## clean InP(110), surface P atom (bonded to 3 In, and to Si of the adsorbate; 0.4 Å below the adsorbate-free surface's top heavy atom) beside reacted SiHCl3 (split into Cl2HSi (on P) and Cl (on In)), adsorption density 0.68 nm⁻²
HSE06 ΔSCF on r2SCAN+rVV10 geometries results
remark: its lab check passed, but had no case like this; other products may be lower
core-level P 2p3/2 binding energy (from the vacuum level of the adsorbate-free surface, calibrated to one measured line): 134.06 eV
core-level P 2p3/2 binding-energy shift (relative to the substrate's own line): 0.72 eV

## zinc-blende GaP [F-43m, #216], Zn(Ga)–H(i) pair, charge -1, spin 1/2, about Cs symmetry, nucleus: H with 1 P at 1.51 Å, part of the defect, 4.08 Å from the atom with the most spin
HSE06 results
remark: this charge is never the stable one
isotropic ¹H hyperfine coupling a: 405 MHz
axial ¹H hyperfine coupling b (A∥ = a + 2b): 0.62 MHz
net spin on the atom (in its Voronoi cell): 0.206 electrons
net s spin on the atom (in its PAW sphere): 0.104 electrons
net p spin on the atom (in its PAW sphere): -0.001 electrons

## isolated Mg adatom at a close-packed step edge of Ta(110)
transition-state theory on PBEsol results
remark: the same calculation in r2SCAN+rVV10 missed its lab check on barriers
rate per path of hopping on the terrace (25 °C): 1.4e+10 s⁻¹
rate per path of hopping on the terrace (100 °C): 3.6e+10 s⁻¹

## hydroxylated α-Al2O3(0001) (5.1 terminal OH/nm², 5.1 bridging OH/nm²), C atom (bonded to 3 H and C) of intact adsorbed acetic acid, adsorption density 0.73 nm⁻²
HSE06 ΔSCF on r2SCAN+rVV10 geometries results
remark: a bond of the surface opens
core-level C 1s binding energy (from the vacuum level of the adsorbate-free surface, calibrated to one measured line): 291.81 eV

## alpha-quartz SiO2, As(Si)–S(O) pair, charge 0, spin 1/2, about C1 symmetry, nucleus: S with 1 Si at 2.07 Å and 1 As at 2.34 Å, part of the defect and with the most spin
DD-PBE0 on HSE06 geometries results
quadrupole coupling eQVzz/h of ³³S: 28.4 MHz
net spin on the atom (in its Voronoi cell): 0.450 electrons

## amorphous In-Ga-Zn-O (In:Ga:Zn = 1:3:2), Ga atom (neighbours O at 1.86, 1.88 and 1.92 Å; H at 1.57 Å; nearest metal Zn at 2.85 Å; 1.57 Å from the defect) at an O vacancy holding two H (charge 0; as two H on metals; the missing O was bonded to 2 Ga and 2 Zn; nearest metals Zn at 1.9 Å, Ga at 2.0 Å, Ga at 2.1 Å, Zn at 2.4 Å and Zn at 3.4 Å)
HSE06 ΔSCF on r2SCAN geometries results
remark: not checked against measurements; a learned potential made the glass
core-level Ga 2p binding-energy shift (relative to its element's mean in the defect-free film): 0.19 eV

## reaction Pt(CH3)2(CO)2* → Pt(CH3)2(CO)* + CO* on Si-terminated PtSi(011) (axes b < a < c) precovered with 3.8 CH3 per nm², surface cell area 1.58 nm²
harmonic transition-state theory on RPBE//rev-vdW-DF2 results
remark: may be too fast, as any rise to the separated fragments isn't counted; the reactant is unbound in this method, so this means little
log10 of the forward rate constant in s⁻¹ (200 °C): 12.4
log10 of the forward rate constant in s⁻¹ (300 °C): 12.6
log10 of the forward rate constant in s⁻¹ (400 °C): 12.8

## Si-O bond breaking by HF(aq) in SiO2 modeled as a SiF3-OSiH3 cluster, 1 extra explicit H2O, 1 M etchant, associative mechanism
ωB97M-V/SMD//B3LYP-D4 results
remark: this method missed its lab check
electronic energy of the reactant complex relative to the separated reactants: -21.6 kJ/mol
electronic energy of the first transition state relative to the separated reactants (Si-F forms and H transfer): -13.5 kJ/mol
electronic energy of the first intermediate relative to the separated reactants (adduct): -28.2 kJ/mol
electronic energy of the second transition state relative to the separated reactants (H transfer): 6.6 kJ/mol
electronic energy of the product complex relative to the separated reactants: -30.7 kJ/mol

## amorphous In-Ga-Zn-O (In:Ga:Zn = 2:3:1), O atom (bonded to 2 In and 1 Ga at 1.83 to 2.09 Å), pristine, quenched model 5
r2SCAN with semicore states results
remark: such values missed their lab check; a learned potential made the glass
quadrupole coupling C_Q of ¹⁷O: 5.37 MHz

## HfZrO4 [P-1], Li on Zr's site, an ordered alloy, in the growth that favours it most, with chemical potentials relative to the elements of -2.77 eV for Li and -9.04 eV for Zr
r2SCAN with HSE06 band edges results
remark: an unsure finite-size correction; not checked against measurements
formation energy with Fermi level at valence band top (charge -3): 9.14 eV
formation energy with Fermi level in mid gap: 1.08 eV

## gas-phase proton-transfer reaction IrCl(CO)3 + H2O2 → Ir(OOH)(CO)3 + HCl
PW6B95-D3(BJ)//ωB97X-D3(BJ) results
remark: the same calculation in ωB97M-V missed its lab check on transition metals' reaction enthalpies
reaction enthalpy at 298 K: 71.2 kJ/mol

## M-phase (P21/c) ZrO2 (001) film with 6 layers of metal ions and vacuum on both sides, unpassivated slab, 2×1 in-plane supercell, 1 Ti in place of Zr per 54 Å², dopants mid-slab
r2SCAN+rVV10 results
remark: not checked against measurements; the k-mesh can miss a band edge
ionisation energy (face with the higher vacuum level): 8.17 eV
ionisation energy (face with the lower vacuum level): 8.11 eV
electron affinity (face with the higher vacuum level): 4.55 eV
electron affinity (face with the lower vacuum level): 4.49 eV
theoretical band gap (counting any surface states): 3.62 eV

## near-interfacial aluminum vacancy in the Al2O3/Al0.25Ga0.75N(0001) system, interface 1: Ga-polar Al0.25Ga0.75N(0001) against Al2O3, site 0.8 Å into Al0.25Ga0.75N with 3 N and 1 O neighbours
TASK results
remark: one site in one model; shallow levels aren't counted; the defect moves or rebonds away from this site; includes a wider rearrangement of the stack
stable charge with the Fermi level at the VBM of Al0.25Ga0.75N: 3 e
stable charge with the Fermi level at the CBM of Al0.25Ga0.75N: -3 e

## K-doped perovskite BaTiO3 with 1 V_O (2 K_Ba per 8 f.u.), most stable configuration found, fully relaxed, monoclinic Cm, pseudocubic a ≤ b ≤ c
PBEsol results
remark: the same calculation in r2SCAN+rVV10 missed its lab check; the cell is polar, so this may be a frozen ferroelectric's response
soft-mode frequency along a: 172 cm-1
soft-mode frequency along b: 172 cm-1
soft-mode frequency along c: 163 cm-1
soft-mode share of the ionic permittivity along a: 0.12
soft-mode share of the ionic permittivity along b: 0.12
soft-mode share of the ionic permittivity along c: 0.11

## wurtzite GaN [P63mc, #186], Ca(Ga)–Ca(Ga) pair, charge -1, spin 1/2, about Cs symmetry, nucleus: Ca with 5 N at 2.20 to 2.93 Å, part of the defect, 2.29 Å from the atom with the most spin
HSE06 results
remark: the isotropic part lacks core polarization
isotropic ⁴³Ca hyperfine coupling a: -0.44 MHz
axial ⁴³Ca hyperfine coupling b (A∥ = a + 2b): -2.00 MHz

## Sc located at the Σ5 (001) twist grain boundary of bcc Mo, substitutional at the most compressed Mo site, one solute per 0.99 nm²
r2SCAN results
remark: this method missed its lab check
segregation energy from a substitutional site in bulk Mo (negative if bound): 0.34 eV

## Ti on In's site near the interface of amorphous HfO2 on amorphous In2O3, 3.0 Å into the amorphous In2O3 from interface 1
TASK results
remark: one site in one model; a metastable level in HSE06; the glass itself may hold the carrier
transition level above valence band of amorphous In2O3 (+2/+1): 0.21 eV

## amorphous InZnO_x (In/Zn = 2/1), O atom (neighbours Zn at 2.08 Å (which has 5 O), In at 2.15 Å (6 O), In at 2.20 Å (5 O), In at 2.40 Å (5 O), In at 2.42 Å (6 O)), pristine, quenched model 5, 1 eV broadening, energies calibrated against the measured ZnO peak
r2SCAN with half a core hole results
remark: not checked against measurements; a learned potential made the glass
peak cross-section of the O K-edge absorption (1st of 2 peaks): 0.97 Mb
peak cross-section of the O K-edge absorption (2nd of 2 peaks): 1.01 Mb

## bare Ti(0001), ordered monolayer of the amine C8H19N (R-NH2 → RNH2*, R = octyl), 3.85 molecules per nm², 2 per cell
r2SCAN+rVV10 on rev-vdW-DF2 geometries results
remark: not checked against measurements; r2SCAN+rVV10's magnetism here may be an artefact
work function of the uncoated surface: 4.62 eV

## Zn2SnO4 (P4122), with 6.25% of Zn replaced by Si (1.5 × 10^21 cm^-3), periodic supercell, dopant charge state q = 0, site next to 4 O, undoped r2SCAN cell parameters, site point group 2, SOC not included
r2SCAN results
remark: not checked against measurements
theoretical band gap of the undoped host: 2.006 eV

## bilayer of H-WSeTe (Se-W-Te from the bottom) on H-WSeTe (Te-W-Se from the bottom) sliding from AbA BcB to AbA CaC stacking, bottom-up stacking notation, uppercase anions
rev-vdW-DF2 results
remark: not checked against measurements; sensitive to the choice of valence shells
interlayer binding energy: 22.79 meV/Å²
sliding barrier: 19.62 meV per unit cell
sliding barrier per area: 1.944 meV/Å²
peak interlayer shear stress: 500 MPa

## dissociation of adsorbed HCHO to adsorbed CH2 and O on Rh(111) with 1.9 preadsorbed acetylacetonate ligands per nm², 1.57 nm² cell, acac: acetylacetonate
RPBE//rev-vdW-DF2 results
remark: any barrier to entering the layer is left out
energy of the transition state relative to the gas-phase reactant: 0.94 eV

## the gas-phase protolysis SiHF(CH3)2 + HF → SiHF2CH3 + CH4
CCSD(T)//ωB97X-D3(BJ) results
remark: the same calculation in ωB97M-V missed its lab check on activation energies
activation enthalpy at 298 K (from separated reactants, singlet path): 134.8 kJ/mol

## O at the coincidence interface of Cu(111) with N-terminated wurtzite AlN(000-1), most stable interstitial site that displaces no host atom, one solute atom per 0.72 nm², matched at 13:9 surface cells, rotated by 13.9°, AlN strained by -2.2% and -2.2%
r2SCAN results
remark: not checked against measurements; an idealized interface, with no sites tried inside the AlN; the cell's two interfaces act on each other across the thin layer; a lower, rearranged form isn't counted
segregation energy from an interstitial site in bulk Cu (negative if bound): -0.96 eV